DFT results

We ran DD-RSH-CAM on Mn(Te) in paratellurite (TeO₂) and found that its d_min(Mn–O), q = +3 is 1.84 angstrom, its off-centre displacement of the Mn atom at charge +3 is 0.69 angstrom, its d_min(Mn–O), q = +2 is 1.80 angstrom, its off-centre displacement of the Mn atom at charge +2 is 0.32 angstrom, its d_min(Mn–O), q = +1 is 1.74 angstrom and its off-centre displacement of the Mn atom at charge +1 is 0.31 angstrom.
We ran DD-RSH-CAM on Mn(Ti) in Pb₂ZrTiO₆ (R3m) (remark: this charge state isn't settled) and found that its d_min(Mn–O), q = +3 is 1.86 angstrom, its off-centre displacement of the Mn atom at charge +3 is 0.21 angstrom, its d_min(Mn–O), q = 0 is 1.88 angstrom, its off-centre displacement of the Mn atom at charge 0 is 0.11 angstrom, its d_min(Mn–O), q = -1 is 1.92 angstrom and its off-centre displacement of the Mn atom at charge -1 is 0.08 angstrom.
When interstitial Mn in rutile GeO2 (P42/mnm) is calculated with r²SCAN, the d_min(Mn–O), q = +4 is 1.80 angstrom, the d_min(Mn–O), q = +3 is 1.80 angstrom and the d_min(Mn–O), q = +1 is 1.87 angstrom.